Calculated properties

Compound	Space group	Case	Functional	Remark	Mean density of states in a window of roughly ±0.4 eV centred on EF [states/eV per atom]
Ba8AuAg3	R-3m	neutral vacant barium site (next to 3 Ag), 24-atom supercell	GGA-PBEsol	-	1.091
AlB2	P6/mmm	-	WC	-	0.124
Ga3AlN3P	P3m1	neutral Al-on-Ga antisite (site 2 of 6), 48-atom cell	r²SCAN+D4	-	0.043
Sr4ZnIn	P4/mmm	-	HSE06	-	0.666
MgIrCuAl	F-43m	-	GGA-PBEsol	doubtful	0.374
CuInSn2	P4/mmm	Ga substituting for In, 12.5% Ga	r²SCAN	doubtful: the k-mesh, or the interpolation on it, may be too coarse	0.364
Sr2Mg5Si3	P4mm	neutral silicon antisite on the magnesium site (8-fold site), 30-atom supercell	r²SCAN+D3(BJ)-ATM	-	0.236
La5Ru2Ga	Fmmm	substitutional zinc on the gallium site, 1 in every 4 substituted	r²SCAN	doubtful: the cells may differ in a second way, such as a distortion that only some of them made, so their differences needn't come from the stated change	0.841